Simulation summary

Ba2HfTaO6 (space group Fm-3m, no. 225) / HSE06 / electronic density of states near the Fermi level (within about 0.2 eV) 0.178 states/eV per atom
Rh2Ga2Sn (space group P-3m1) / PBEsol / electronic density of states near the Fermi level (within about 0.2 eV) 0.537 states/eV per atom / shear modulus (VRH average) 38.28 GPa / Hill Young's modulus EH 105.2 GPa / C11 197.4 GPa / C12 90.82 GPa / C13 105.8 GPa
Ni2B (space group P63/mmc), on the lattice of Pt2B / HSE06 / electronic density of states near the Fermi level (within about 0.2 eV) 0.307 states/eV per atom
Sn2Cd2STe2Se (space group Pm, no. 6), on the lattice of Sn2Ge2STe2Se / rVV10 / electronic density of states near the Fermi level (within about 0.2 eV) 0.131 states/eV per atom
V3Al4 (space group Immm) / r2SCAN / electronic density of states near the Fermi level (within about 0.2 eV) 0.744 states/eV per atom
Hf2Pt3Al (space group R-3m, no. 166) / r²SCAN+D3(BJ) / electronic density of states near the Fermi level (within about 0.2 eV) 0.795 states/eV per atom
CrPt5 (space group P-62m, no. 189) / r2SCAN (remark: not the ground state) / electronic density of states near the Fermi level (within about 0.2 eV) 1.204 states/eV per atom / spin polarization ratio near the Fermi energy 48.20 % / largest local spin magnetic moment μ_spin 3.220 μB
TaSnSSe3 (space group P3m1), +1.5% shear strain between [11-20] and [1-100] / rVV10 / electronic density of states near the Fermi level (within about 0.2 eV) 0.417 states/eV per atom / E_strained − E_unstrained 0.721 meV atom⁻¹ / shear stress 0.626 GPa
MoCu3 (space group Pm-3m), on the lattice of MoZn3 / HSE06 / electronic density of states near the Fermi level (within about 0.2 eV) 0.474 states/eV per atom / spin polarization ratio near the Fermi energy -86.03 % / largest local spin magnetic moment μ_spin 2.287 μB
AgCu2Ga (space group P-6m2, no. 187) / mBEEF / electronic density of states near the Fermi level (within about 0.2 eV) 0.217 states/eV per atom / Fermi-surface average of vF 9.936 10⁵ m/s
Rb2NaCaF6 (space group Fm-3m, no. 225), at 6 GPa / r²SCAN+D3(BJ) / electronic density of states near the Fermi level (within about 0.2 eV) 1.843 states/eV per atom
SnPbGe4 (space group Imm2, no. 44), +6.75% shear strain between [010] and [100] / vdW-DF-cx / electronic density of states near the Fermi level (within about 0.2 eV) 0.168 states/eV per atom / E_strained − E_unstrained 6.766 meV atom⁻¹ / shear stress 1.087 GPa
NbPd6Zn (space group P4/mmm) / HSE06 / electronic density of states near the Fermi level (within about 0.2 eV) 0.216 states/eV per atom
cubic perovskite BaOsO3, at 12 GPa / BEEF-vdW / electronic density of states near the Fermi level (within about 0.2 eV) 0.830 states/eV per atom
ScHfP2 (space group I41/amd) / PBEsol / electronic density of states near the Fermi level (within about 0.2 eV) 0.328 states/eV per atom / shear modulus (VRH average) 81.02 GPa / Hill Young's modulus EH 201.2 GPa / C11 321.4 GPa / C12 35.60 GPa / C13 36.28 GPa
C54 TiSi2, +1.2% uniaxial strain along [100] / PBEsol / electronic density of states near the Fermi level (within about 0.2 eV) 0.364 states/eV per atom / E_strained − E_unstrained 1.951 meV atom⁻¹ / uniaxial stress (+ tensile, − compressive) 3.580 GPa
Ti2TaAl5 (space group Pmmm) / MS-PBEl / electronic density of states near the Fermi level (within about 0.2 eV) 0.388 states/eV per atom
TiWSi (space group I4mm, no. 107) / MS0 / electronic density of states near the Fermi level (within about 0.2 eV) 0.442 states/eV per atom / Fermi-surface average of vF 3.767 10⁵ m/s
Pd2NiSn (space group Fm-3m) / PBEsol / electronic density of states near the Fermi level (within about 0.2 eV) 0.570 states/eV per atom / Fermi-surface average of vF 6.032 10⁵ m/s
TaVGa2 (space group Amm2), +1.6% biaxial strain in the (001) plane / r²SCAN+SOC / electronic density of states near the Fermi level (within about 0.2 eV) 0.323 states/eV per atom / Fermi-surface average of vF 3.177 10⁵ m/s / E_strained − E_unstrained 6.422 meV atom⁻¹ / mean in-plane stress (negative in compression) 4.184 GPa
Mo2IrSi3 (space group P4/mmm, no. 123), +2% biaxial strain in the (110) plane / LDA (VWN) / electronic density of states near the Fermi level (within about 0.2 eV) 0.649 states/eV per atom
HgRhF6 (space group R-3) / vdW-DF-cx / electronic density of states near the Fermi level (within about 0.2 eV) 0.783 states/eV per atom / spin polarization ratio near the Fermi energy -91.22 % / largest local spin magnetic moment μ_spin 0.610 μB
WFe2Ni (space group P4/mmm), at 2.5 GPa / AM05 / electronic density of states near the Fermi level (within about 0.2 eV) 0.727 states/eV per atom / Fermi-surface average of vF 2.793 10⁵ m/s / spin polarization ratio near the Fermi energy -52.58 % / largest local spin magnetic moment μ_spin 1.110 μB
Sr2ZrAlO6 (space group Fm-3m, no. 225) / r2SCAN / electronic density of states near the Fermi level (within about 0.2 eV) 0.450 states/eV per atom
NbVMo2 (space group Imm2, no. 44) / PBEsol / electronic density of states near the Fermi level (within about 0.2 eV) 0.657 states/eV per atom / Fermi-surface average of vF 5.626 10⁵ m/s / shear modulus (VRH average) 84.86 GPa / Hill Young's modulus EH 227.0 GPa / free-carrier plasma energy averaged over all directions 6.859 eV / direction-averaged ρλ 7.293 10⁻¹⁶ Ω m²
BaLaAg2Sb2 (space group P-3m1), on the lattice of BaLaPd2Sb2 / rSCAN / electronic density of states near the Fermi level (within about 0.2 eV) 0.488 states/eV per atom
TaTi5Rh2 (space group P-4m2) / r2SCAN / electronic density of states near the Fermi level (within about 0.2 eV) 1.222 states/eV per atom
SrRh2B2N (space group I4/mmm, no. 139), at 5 GPa / HSE06 / electronic density of states near the Fermi level (within about 0.2 eV) 0.134 states/eV per atom
Hf2SSe2Te (space group P3m1, no. 156), +1.5% uniaxial strain along [11-20] / r²SCAN+D3(BJ) / electronic density of states near the Fermi level (within about 0.2 eV) 0.161 states/eV per atom / E_strained − E_unstrained 1.910 meV atom⁻¹ / uniaxial stress (+ tensile, − compressive) 1.584 GPa
V3Fe (space group Pm-3n, no. 223), -1.5% biaxial strain in the (001) plane / TM / electronic density of states near the Fermi level (within about 0.2 eV) 0.788 states/eV per atom / E_strained − E_unstrained 7.805 meV atom⁻¹ / mean in-plane stress (negative in compression) -7.234 GPa
InRhPdZn (space group F-43m, no. 216), on the lattice of CdRhPdZn / r²SCAN+rVV10 / electronic density of states near the Fermi level (within about 0.2 eV) 0.458 states/eV per atom / Fermi-surface average of vF 5.656 10⁵ m/s
Zr2Ti2CoIrSi4 (space group C222) / BEEF-vdW / electronic density of states near the Fermi level (within about 0.2 eV) 0.721 states/eV per atom / spin polarization ratio near the Fermi energy 1.22 % / largest local spin magnetic moment μ_spin 0.868 μB